Calculated properties

Calculations on the band of the C-H stretch of CH3 bonded to Mo and Si (the 2nd highest in wavenumber of 3 such; one mode per cell) at the reacting site before the step F* + SiMe3* → SiMe3F (earlier: SiMe3F dissociates at its bond to F) on adsorbate-free Mo(110) (1.1 nm² cell) with rev-vdW-DF2 (remark: not checked against measurements) yield an infrared intensity (per cell, field normal to the surface) of 0.9 km/mol.
Calculations on the band of the symmetric C-H stretch of CH2 bonded to C and N (the higher in wavenumber of 2 such; one mode per cell) at the reacting site after the step Hf(NEtMe)4 → Hf(NEtMe)3* + NEtMe* on bare Si(100), with buckled dimers (p(2×2)) (1.2 nm² cell) with r2SCAN+rVV10 (remark: not checked against measurements; the product may have lower forms) yield an infrared intensity (per cell, field normal to the surface) of 0.6 km/mol.
With PBEsol, we obtain for the band of the antisymmetric Hf-N stretch of NH2 bonded to Hf (2 modes per cell) at the reacting site after the step N-HfCl(NH2)2* + NH3 → N-Hf(NH2)3* + HCl (earlier: HfCl4 binds at N-H and loses Cl as HCl, then NH3 replaces the grafted group's Cl with NH2, releasing HCl (twice)) on β-Si3N4(0001) with surface densities of 6.0 nm⁻² for NH2 and 6.0 nm⁻² for NH (1.5 nm² cell) (remark: not checked against measurements; the product may have lower forms; less sure, as it couples to atoms that were held) an infrared intensity (per cell, field normal to the surface) of 3.2 km/mol.
With r2SCAN+rVV10, we obtain for the band of the C-C stretch of CH bonded to two C and Pt (mixed with the bend of CH bonded to two C and Pt; antisymmetric deformation of CH3 bonded to Pt; the highest in wavenumber of 4 such; one mode per cell) at the reacting site after the step Pt(MeCp)Me3 → C9H15Pt* + H* (Pt(MeCp)Me3 dissociates at a C-H bond of the ring's methyl) on O/Ru(0001) at θ = 1/4 ML, hcp hollow sites, (2×2) (1.0 nm² cell) (remark: not checked against measurements; the product may have lower forms) an infrared intensity (per cell, field normal to the surface) of 0.6 km/mol.